{"formula": "monoclinic (P21/c) ZrO2 with Sc on 6.25% of the cation sites and Cl on 3.12% of the anion sites", "case": "stress-free, one quasi-random Zr30Sc2O62Cl2 cell", "xc": "r²SCAN+rVV10", "mean static permittivity (at fixed strain)": 20.3, "lowest principal static permittivity (at fixed strain)": 16.9, "middle principal static permittivity (at fixed strain)": 21.4, "highest principal static permittivity (at fixed strain)": 22.7}
{"formula": "gas-phase abstraction pathway from Ta(CH3)3Cl2 + NH2 to Ta(CH2)(CH3)2Cl2 + NH3", "xc": "PW6B95-D3(BJ)//ωB97X-D3(BJ)", "remark": "the same calculation in ωB97M-V missed its lab check on activation energies", "activation enthalpy at 298 K (from separated reactants, doublet path) [kJ/mol]": 16.3}